compound, system, functional, remark, eigenvalue of A(²⁹Si) closest to zero [MHz], ²⁹Si hyperfine parameter A_2 (principal values ordered by magnitude) [MHz], ²⁹Si principal hyperfine coupling constant of largest magnitude [MHz]
Si, "Fe_i center, charge +1, spin 3/2, about C3v symmetry, nucleus: Si with 4 Si at 2.35 to 2.36 Å, 4.53 Å from the atom with the most spin, mean of 3 alike", HSE06, the isotropic part lacks core polarization, -1.89, -1.98, -2.87